Simulation summary

We ran r2SCAN meta-GGA on YRh2Ir3 in P6/mmm and found that its unscreened plasma energy of free electrons is 5.59 eV, its least unscreened plasma energy over polarisations is 5.30 eV, its lowest plasmon is 9.54 eV, its plasmonic quality −ε1/ε2 at 633 nm is 0.49, its sunlight absorbed by an opaque piece is 29 % and its daylight through a 10 nm film is 18 %.